rutile SnO<sub>2</sub>, substitutional copper on the tin site, charge state -1, 2 unpaired electrons, free-carrier scattering neglected, defect concentration 1 × 10²⁰ cm⁻³, directionally averaged by r²SCAN + T-matrix and Boltzmann transport (remark: this method missed its lab check on dopants that give free carriers; the defect's scattering is probably a little low; leaves out scattering by the defect's spin or reorientation) → phonon heat conductivity at a temperature of 200 K 63.0 W/m-K, phonon heat conductivity at a temperature of 400 K 29.5 W/m-K, phonon heat conductivity at a temperature of 600 K 19.3 W/m-K